First-principles data

compound	space group	system	functional	remark	result	expt.
Hf2ZrTiO8	C222	-	r²SCAN	doubtful	harmonic average of the effective mass of holes over crystal directions 2.484 m₀	-
ordered SrHf$_{0.5}$Ti$_{0.5}$O$_3$	C2/m	in the unit cell of Sr$_2$HfSnO$_6$	PBEsol	doubtful	harmonic average of the effective mass of holes over crystal directions 1.680 m₀	-
open-framework Si (Si24)	-	ε$_{biax}$ = +3% in the (100) plane, all other strains zero	PBE	-	harmonic average of the effective mass of holes over crystal directions 0.297 m₀; strain energy per atom 23.45 meV per atom; average of the two in-plane principal stresses (tension taken as positive) 5.333 GPa	unstrained Si (Fd-3m): hole mass = 0.49 m_e (300 K)
SrCaC2O6	Pmc21	+0.75% biaxial strain in the (001) plane	r2SCAN+D4	doubtful	harmonic average of the effective mass of holes over crystal directions 3.904 m₀	-